Simulation summary

r²SCAN+rVV10 shifted to the HSE06 gap run on hexagonal CdS (P63mc, no. 186) finished: refractive index at long wavelengths = 2.29, electronic permittivity = 5.25, refractive index at 589 nm = 2.51, birefringence at long wavelengths = 0.002, birefringence at 589 nm = 0.003, onset of direct absorption at 1 per μm = 2.19 eV [expt.: CdS (greenockite, P63mc): refractive index 2.506 (at 589 nm, anisotropic crystal); CdS (hexagonal, P63mc): size of the birefringence 0.023 (at 589 nm); CdS (wurtzite, P63mc): electronic permittivity 5.4]